r2SCAN with HSE06 band edges gives the Nb_{Ti} defect in titania(B) (Wyckoff position 4i (0.1, 0, 0.21), at the chemical potential limit that most favours the defect) (remark: further charges may be stable) a defect formation energy at mid-gap of -1.38 eV.

r2SCAN with HSE06 band edges gives the Al_{Sn} defect in potassium orthostannate (K4SnO4) [P-1] (at the allowed chemical potentials that minimize its formation energy) a defect formation energy at mid-gap of 0.33 eV.

r2SCAN with HSE06 band edges gives the Mo_{V} defect in LaV2O6(IO3) [Pbcm] (4d (0.18, 0.77, 0.25), μi fixed by equilibrium with the decomposition products) (remark: further charges may be stable) a defect formation energy at mid-gap of 0.32 eV.

r2SCAN with HSE06 band edges predicts that the Al_{Ti} defect in tetragonal lead titanium oxide (at the allowed chemical potentials that minimize its formation energy) (remark: further charges may be stable) has a defect formation energy at mid-gap of 0.17 eV.

r2SCAN with HSE06 band edges gives interstitial H in NaBa3TaO6 [R-3c] (in the growth that favours it most) a defect formation energy at mid-gap of 0.69 eV.

r2SCAN with HSE06 band edges gives the Zn_{Li} defect in Li5ReO6 [C2/m] (Wyckoff position 4g (0, 0.32, 0), chemical potential limit giving the lowest defect formation energy) (remark: further charges may be stable) a defect formation energy at mid-gap of -0.91 eV.

r2SCAN with HSE06 band edges gives the Mg_{Sc} defect in ordered Sc0.125Al0.875N [Cm] (at the allowed chemical potentials that minimize its formation energy) (remark: further charges may be stable) a defect formation energy at mid-gap of -0.56 eV.

r2SCAN with HSE06 band edges predicts that the Ti_{i} defect in Sr5Ti2N6 [C2/c] (at the allowed chemical potentials that minimize its formation energy) (remark: further charges may be stable) has a defect formation energy at mid-gap of 1.94 eV.